Simulation summary

Compound & Space group & Case & Method & Remark & Combined contribution of all hafnium atoms to the net spin magnetisation [electrons] & Combined contribution of all lithium atoms to the net spin magnetisation [electrons] & Combined contribution of all oxygen atoms to the net spin magnetisation [electrons] \\
\hline
monoclinic HfO2 & P21/c & interstitial Li, charge 0, spin 1/2, about C1 symmetry & DD-PBE0 on HSE06 geometries & this charge is never the stable one & 0.63 & 0.01 & 0.36 \\